Within r2SCAN, W2IrRh (I4/mmm) is found to have an electronic DOS in a window of about ±0.2 eV centered on the Fermi energy of 0.416 states/eV per atom, a Fermi velocity averaged over the Fermi surface of 7.716 10⁵ m/s, a direction-averaged Drude plasma frequency of 7.081 eV, an in-plane Drude plasma frequency of 7.298 eV, an unscreened plasma frequency along c of 6.627 eV and an orientation-averaged ρλ product of 8.424 10⁻¹⁶ Ω m².

As measured, PrSeF (P4/nmm) has a = 4.05, c = 7.13 Å (PbFCl type). Within PBEsol, PrSeF (P4/nmm) is found to have a ρ_calc of 7.015 g/cm^3, a mean nearest-neighbor separation of 2.678 Å, a unit cell dimension a of 3.987 Å, a c-axis lattice parameter of 7.115 Å and an average of the 13 shortest interatomic distances from the Se site of 3.217 Å.